DFT results

When Fe3Co4Ge2 (P-3m1) is calculated with r2SCAN, the elongation of the Wulff shape is 1.001, the equilibrium crystal shape (ECS) flatness is 1, the area-weighted mean surface energy from the Wulff construction is 2.02 J/m2, the ΔEf (5 nm particle) is 0.029 eV per atom and the degree of sphericity of the equilibrium crystal habit is 0.93.
When trigonal CdAlSbS (P3m1, no. 156) is calculated with r2SCAN, the magnetic moment per atom is 0.00 μB per atom.
When Sc5PS4 (Immm) is calculated with r2SCAN, the elongation of the Wulff shape is 1.01, the equilibrium crystal shape (ECS) flatness is 1, the fraction of the Wulff shape covered by the predominant {hkl} family is 67 %, the area-weighted mean surface energy from the Wulff construction is 0.69 J/m2, the ΔEf (5 nm particle) is -1.941 eV per atom and the degree of sphericity of the equilibrium crystal habit is 0.81.
When tetragonal ScZr2Sn (P4/mmm, no. 123) is calculated with r2SCAN, the shear modulus G is 36 GPa and the tensile modulus is 96 GPa.